{"formula": "Sn2Hf2PI", "sg": "P4mm, No. 99", "xc": "r²SCAN", "remark": "doubtful", "average DOS within approximately ±0.2 eV of the Fermi level [states/eV per atom]": 0.220}